Simulation summary

gas-phase ion-pair formation e⁻ + MgH(NEtMe) → MgH⁻ + NEtMe⁺ (rearranged) + e⁻ / ωB97M-V//ωB97X-D3(BJ) (remark: not checked against measurements) / thermodynamic threshold (T = 0 K) 7.37 eV